First-principles data

Task: estimate the r²SCAN result for Co15Mn2Ho2 [R-3m].
Answer: mass per unit volume 9.07 g/cc, E_compound − E_competing phases 4 meV atom⁻¹ and DOS at the Fermi level 0.59 per eV per atom